{"formula": "InHfSbO6", "sg": "P-31c, trigonal", "case": "at 600 K", "xc": "DFT-r2SCAN", "cubic anharmonic force as a percentage of the harmonic force at classical thermal displacements": 19, "4ph percentage of the scattering rate of heat-carrying modes": 7, "percent of lattice heat conduction due to interband phonon tunneling": 11}